Compound, Case, Theory, Remark, Result
amorphous Si3N4 with 4.3 NH2 and 4.3 NH per 100 Å² of surface, "reaction N-H* + BCl3 → N-BCl2* + HCl, 1.16 nm² surface unit cell", rev-vdW-DF2//r2SCAN+rVV10, r2SCAN+rVV10 missed its lab check on barriers; its edge-sharing tetrahedra may be unusually reactive; one patch of a glass that a learned potential made; the slab has a lower form, transition-state energy (relative to the separated reactants) -1.19 eV
amorphous organosilicate dielectric (SiCOH) averaging 0.67 methyl groups per silicon atom (simulated as Si27C18O45H54), "reaction Si-CH3 + HCl → Si-Cl + CH4 of one molecule with one Si-CH3 bond, typical-bond average, N = 3", PBE0-D3(BJ) on r2SCAN+rVV10 geometries, "barely checked against measurements; the glass is a bond-switching model; probably about 0.2 eV too low, to judge by coupled cluster on molecules", transition-state energy (relative to the free gas and the empty glass) 1.73 eV; activation barrier (from the molecule's lowest state beside the bond) 1.91 eV
bare Ru(0001), "reaction Ru(EtCp)2 → C14H17Ru* + H* (by C-H scission; Ru(EtCp)2 = bis(ethylcyclopentadienyl)ruthenium) at a full inhibitor layer of pivalic acid (bound by tBuCOOH → C5H9O2* + ½ H2; 3.8 per nm²), less one molecule per cell,, 1.57 nm² cell", optB88-vdW//r2SCAN+rVV10, "not checked against measurements; a higher saddle may lie on the way; an unconfirmed saddle; the inhibitors move aside, over an unknown barrier", "transition-state energy (relative to the separated reactants) 0.37 eV; activation barrier (from the adsorbed state) 1.18 eV; shift of the transition-state energy by the inhibitor (inhibited less uninhibited surface, each at its best site) 2.04 eV"
a-TiO2 slab with 4.1 surface OH per nm², "reaction Ru(tmm)(CO)3 → Ru(tmm)(CO)2* + CO (Ru(tmm)(CO)3 = tricarbonyl(trimethylenemethane)ruthenium) at a full inhibitor layer of bis(dimethylamino)dimethylsilane (bound by SiMe2(NMe2)2 + H* → SiC4H12N* + C2H7N; 2.0 per nm²), less one molecule per cell,, 1.46 nm² surface unit cell", optB88-vdW//r2SCAN+rVV10, not checked against measurements; one patch of a glass that a learned potential made, "transition-state energy (relative to the separated reactants) 0.70 eV; activation barrier (from the adsorbed state) 1.65 eV; shift of the transition-state energy by the inhibitor (inhibited less uninhibited surface, each at its best site) -0.02 eV; reaction energy (from the separated reactants to the adsorbed products) 0.47 eV; reaction energy (from the separated reactants to the separated products) 0.48 eV"
a-SiO2 slab with 4.1 surface OH per nm², "reaction [C2H3O2]* + HfCl4 → Cl* + [C2H3O2]HfCl3 at a full inhibitor layer of acetic acid (bound by AcOH + OH* → C2H3O2* + H2O; 3.4 per nm²), 1.45 nm² surface unit cell", HSE06-D3(BJ)//r2SCAN+rVV10, not checked against measurements; an unconfirmed saddle; one patch of a glass that a learned potential made; the slab has a lower form, transition-state energy (relative to the separated reactants) -0.05 eV; activation barrier (from the adsorbed state) 1.33 eV
amorphous phase of HfO2, "reaction Hf-O + H2 → Hf-H + H-O of one molecule with one Hf-O bond, one bond selected for low ETS, r = 2.35 Å, CN(attacked Hf) = 6 O, CN(leaving O) = 3 Hf, θ(Hf–O–Hf) = 101° and 139° relative to the bond", PBE0-D3(BJ) on r2SCAN+rVV10 geometries, "barely checked against measurements; a learned potential made the glass; probably about 0.2 eV too low, to judge by coupled cluster on molecules; the search is unsure in glasses with a metal", transition-state energy (relative to the free gas and the empty glass) 0.75 eV; activation barrier (from the molecule's lowest state beside the bond) 0.35 eV
a-Al2O3 slab with 7.2 surface OH per nm², "reaction O-[C6H15Si]* + MoCl5 → O-MoCl4* + [C6H15Si]Cl at a full inhibitor layer of butyl(dimethylamino)dimethylsilane (bound by SiMe2(nBu)(NMe2) + H* → SiC6H15* + C2H7N; 2.7 per nm²), less one molecule per cell,, 1.11 nm² surface unit cell", optB88-vdW//r2SCAN+rVV10, "not checked against measurements; from a constrained structure, not a true saddle; one patch of a glass that a learned potential made; the reference layer relaxed to a lower form; the slab has a lower form; the true top may be higher", transition-state energy (relative to the separated reactants) 0.72 eV; activation barrier (from the adsorbed state) 2.00 eV
Si(111) covered by 1 ML H (one per top Si atom), "etch step (*Si)SiI3 + I(g) → *Si• + SiI4(g) (I• breaking the last Si-Si back bond), surface unit cell of 1.15 nm²", r2SCAN+rVV10, this method missed its lab check on barriers; a lower path may exist; its electronic state is in doubt; semilocal DFT tends to lower or remove radicals' barriers; without the halogen atom's spin-orbit coupling, transition-state energy (relative to the separated reactants) 0.54 eV
amorphous Al3O3N, "reaction Al-N + H2O → Al-OH + H-N of one molecule with one Al-N bond, at one 1.78 Å bond picked as typical, with the attacked Al bonded to 2 O and 2 N, and the leaving N to 4 Al at angles of 94°, 110° and 116° to the bond", r2SCAN+rVV10, "barely checked against measurements; a learned potential made the glass; other bonds change too; probably about 0.2 eV too low, to judge by coupled cluster on molecules; the search is unsure in glasses with a metal; the attacked bond doesn't fully break; a higher saddle may lie on the way", transition-state energy (relative to the free gas and the empty glass) 1.52 eV; activation barrier (from the molecule's lowest state beside the bond) 1.17 eV
clean (110) surface of tungsten, "reaction Hf(NMe2)4 → C8H23HfN4* + H* (by C-H scission; Hf(NMe2)4 = tetrakis(dimethylamido)hafnium) at a full inhibitor layer of iodoethane (bound by EtI → C2H4* + I* + ½ H2; 2.7 per nm²), less one molecule per cell,, 1.48 nm² surface unit cell", rev-vdW-DF2//r2SCAN+rVV10, "not checked against measurements; the inhibitors move aside, over an unknown barrier; the reference layer relaxed to a lower form", "transition-state energy (relative to the separated reactants) 0.01 eV; activation barrier (from the adsorbed state) 0.86 eV; shift of the transition-state energy by the inhibitor (inhibited less uninhibited surface, each at its best site) 3.05 eV; reaction energy (from the separated reactants to the adsorbed products) -1.37 eV"
bare TiN(100) slab, "reaction Ru(EtCp)(dmpd) → Ru(dmpd)* + EtCp* (Ru(EtCp)(dmpd) = (2,4-dimethylpentadienyl)(ethylcyclopentadienyl)ruthenium) at a full inhibitor layer of aniline (bound by aniline → C6H6N* + ½ H2; 4.5 per nm²), 1.78 nm² surface unit cell", optB88-vdW//r2SCAN+rVV10, "not checked against measurements; a structure isn't fully relaxed; a surface atom is drawn up, over an unknown barrier; from a constrained structure, not a true saddle; its electronic state is in doubt", "transition-state energy (relative to the separated reactants) 4.93 eV; activation barrier (from the adsorbed state) 5.63 eV; shift of the transition-state energy by the inhibitor (inhibited less uninhibited surface, each at its best site) 4.74 eV"
clean (111) surface of copper, "reaction Ru(EtCp)2 → C14H17Ru* + H* (by C-H scission; Ru(EtCp)2 = bis(ethylcyclopentadienyl)ruthenium) at a full inhibitor layer of butanethiol (bound by BuSH → C4H9S* + ½ H2; 6.1 per nm²), less one molecule per cell,, 1.48 nm² surface unit cell", r2SCAN+rVV10, not checked against measurements; an unconfirmed saddle, "transition-state energy (relative to the separated reactants) 1.67 eV; activation barrier (from the adsorbed state) 2.44 eV; shift of the transition-state energy by the inhibitor (inhibited less uninhibited surface, each at its best site) 1.71 eV"
amorphous phase of ZrO2, "reaction Zr-O + NH3 → Zr-NH2 + H-O of one molecule with one Zr-O bond, typical-bond average, N = 2", rev-vdW-DF2 on r2SCAN+rVV10 geometries, "barely checked against measurements; a learned potential made the glass; probably about 0.2 eV too low, to judge by coupled cluster on molecules; the search is unsure in glasses with a metal; the molecule may have easier ways to react; at some sites the attacked bond doesn't fully break; at some sites it includes a lasting rearrangement of the glass", transition-state energy (relative to the free gas and the empty glass) 2.80 eV
clean (110) surface of molybdenum, "reaction [C4H9O3P]H* + MoO2Cl2 → [C4H9O3P]MoOCl2(OH)* at a full inhibitor layer of butylphosphonic acid (bound by BuPO3H2 → PC4H10O3* + ½ H2; 5.9 per nm²), 1.54 nm² surface unit cell", rev-vdW-DF2//r2SCAN+rVV10, not checked against measurements; a higher saddle may lie on the way, transition-state energy (relative to the separated reactants) 2.43 eV
phosphorus-doped oxide (PSG) with 1 P per 8 Si (Si32P4O74 cell), "reaction P-O + HCl → P-Cl + H-O of one molecule with one P-O bond, attack at P 4-fold coordinated by O, leaving O linked to 1 P and 1 Si with a 143° bond angle, one 1.58 Å bond chosen for low product energy", r2SCAN+rVV10, "barely checked against measurements; the glass is a bond-switching model; probably about 0.2 eV too low, to judge by coupled cluster on molecules", transition-state energy (relative to the free gas and the empty glass) 2.56 eV; activation barrier (from the molecule's lowest state beside the bond) 2.73 eV
a-Ta2O5 slab with 4.7 surface OH per nm², "reaction Hf(NMe2)4 → HfC8H24N4(H2)* (in which the surface's O-H bond parts, with what it took from the surface in brackets; Hf(NMe2)4 = tetrakis(dimethylamido)hafnium) at a full inhibitor layer of trimethoxy(propyl)silane (bound by Si(nPr)(OMe)3 + H* → SiC5H13O2* + CH4O; 1.6 per nm²), 1.27 nm² surface unit cell", r2SCAN+rVV10, not checked against measurements; one patch of a glass that a learned potential made; the slab has a lower form; the top may be a constrained point on the way into the layer, transition-state energy (relative to the separated reactants) -0.15 eV